Computed values

| formula | space group | method | formation energy [eV/atom] |
|---|---|---|---|
| GdB2C | #141 | r2SCAN | -0.47 |